According to PET-MAD-S 1.6 (machine-learned potential), AsGaInSb [Pmm2] (-1.2% (001) biaxial strain) has an average volume per atom of 28 Å^3/atom. At the PBE+D3(BJ) level, PtS₂Se₂Ta [P3̄m1] (-1% (0001) biaxial strain) shows an average volume per atom of 19 Å^3/atom.